Simulation summary

We ran DFT (r2SCAN) on the (001) surface of MnP-type NiSi (Pnma) (11.3 Å film) (remark: doubtful: it includes the strain energy of another functional's geometry) and found that its surface energy is 2.1 J m-2.

When the (110) facet of L10 CoPt (P4/mmm) (9.4 Å film) is calculated with DFT (PBE) (remark: doubtful: it includes the strain energy of another functional's geometry), the surface energy is 2.3 J m-2.

We ran DFT-LDA on the (10-10) surface of TiMoN2 (P-3m1) (4.9 Å film) (remark: doubtful: it includes the strain energy of another functional's geometry) and found that its surface energy is 2.3 J m-2.

We ran SevenNet-l3i5 (machine-learned potential) on the (001) facet of alpha-MnS (Fm-3m) (20.4 Å film) (remark: not the ground state) and found that its surface energy is 0.2 J m-2.

When the (110) facet of tetragonal TaNbSe8 (tantalum niobium selenide) (P422) (16.7 Å film) is calculated with PET-OMat-S (machine-learned potential), the surface energy is 0.1 J m-2.

When the (100) surface of HfZrC2 (P4/nmm) (9.8 Å film) is calculated with DFT (PBEsol), the surface energy is 3.7 J m-2.

When the (001) facet of Cu2Sb-type MnAlGe (5.8 Å film) is calculated with DFT-LDA (remark: doubtful: it includes the strain energy of another functional's geometry), the surface energy is 1.6 J m-2.

We ran revPBE on the (100) facet of orthorhombic CuSe2 (copper selenide) (Pnnm) (7.6 Å film) (remark: doubtful: it includes the strain energy of another functional's geometry) and found that its surface energy is 0.4 J m-2.

When the (100) surface of LaNi2Ge2 (I4/mmm) (8.3 Å film) is calculated with MACE-MPA-0 (machine-learned potential), the surface energy is 1.2 J m-2.

When the (001) facet of α-PbO2-type TiO2 (4.9 Å film) is calculated with LDA+U (remark: doubtful: it includes the strain energy of another functional's geometry), the surface energy is 1.6 J m-2. When TiO2 (rutile, P42/mnm) is measured, the mean surface energy is 2.2 J/m² (anhydrous surface).

We ran DFT (r2SCAN) on the (001) surface of CaAg (Cmcm) (9.1 Å film) and found that its surface energy is 0.7 J m-2.

We ran PW91 on the (100) facet of FeB-type TiSi (Pnma) (9.7 Å film) (remark: doubtful: it includes the strain energy of another functional's geometry) and found that its surface energy is 2.4 J m-2.

When the (100) facet of monoclinic RuCoSi2 (ruthenium cobalt silicide) (P2_1) (4.6 Å film) is calculated with MACE-MPA-0 (machine-learned potential), the surface energy is 2.3 J m-2.

We ran DFT (PBE) on the (0001) facet of hexagonal InAl3 intermetallic (P6_3/mmc) (7.7 Å film) and found that its surface energy is 0.5 J m-2.

We ran DFT-LDA on the (111) surface of LaIn3 (Pm-3m) (10.9 Å film) (remark: doubtful: it includes the strain energy of another functional's geometry) and found that its surface energy is 0.9 J m-2.

We ran DFT (PBEsol) on the (100) facet of orthorhombic CdMnS2 (cadmium manganese sulfide) (Pmn2_1) (6.1 Å film) (remark: doubtful: it includes the strain energy of another functional's geometry) and found that its surface energy is 0.6 J m-2.